r2SCAN+rVV10 run on β-Ga2O3(010), hydroxylated, terminal OH 5.8 nm⁻², bridging OH 5.8 nm⁻², reaction O-H* + GaMe2Cl → O-GaMeCl* + CH4 (first ligand exchange), periodic surface cell, 1.37 nm² finished: Ga-O internuclear distance across the new bond in the optimized product structure = 1.91 angstrom